Calculated properties

| Compound | System | Theory | Remark | IR intensity loss per cell (equivalent single line of the same peak height) [km/mol] |
|---|---|---|---|---|
| Q³ α-cristobalite SiO₂(101) surface (4.9 SiOH nm⁻²) | loss peak (mostly the antisymmetric deformation of CH3 bonded to Si) in the infrared difference spectrum (after less before, reacting groups only, field normal to the surface, 20 cm-1 line width) of the step O-SiMe3* + SiCl4 → O-SiCl3* + SiMe3Cl (earlier: SiMe3(NMe2) binds at O-H and loses NMe2 as HNMe2), 1.6 nm² per periodic cell | r²SCAN+rVV10 | not checked against measurements; the product may have lower forms | 7.2 |
| a-InGaZnO₄ (6.9 OH/nm²) | loss peak (mostly the umbrella of CH3 bonded to Al) in the infrared difference spectrum (after less before, reacting groups only, field normal to the surface, 20 cm-1 line width) of the step O-AlMe(OiPr)* + H2O → O-Al(OH)(OiPr)* + CH4 (earlier: AlMe2(OiPr) monomer binds at O-H and loses Me as CH4), 1.2 nm² per periodic cell | r²SCAN+rVV10 | not checked against measurements; one small patch, and a learned potential made the glass; the product may have lower forms | 20 |